First-principles data

r2SCAN+rVV10 run on amorphous SiO2 with 4.1 OH per nm², reaction O-H* + Ru(chd)(CO)3 → O-Ru(CO)3(chd·H)* (Ru(chd)(CO)3 = tricarbonyl(1,3-cyclohexadiene)ruthenium) at a full inhibitor layer of trimethoxy(propyl)silane (bound by Si(nPr)(OMe)3 + H* → SiC5H13O2* + CH4O; 2.8 per nm²), less one molecule per cell,, 1.45 nm² cell (remark: one patch of a glass that a learned potential made; the slab has a lower form) finished: H–C distance between the reacting atoms in the transition state = 1.11 Å, Ru–O distance between the reacting atoms in the transition state = 2.87 Å, shortest of the 3 reacting O–H distances at the transition state = 1.03 Å, reacting oxygen–hydrogen distance at the transition state, longest of 3 = 2.46 Å, Ru–C distance between the reacting atoms in the transition state = 2.69 Å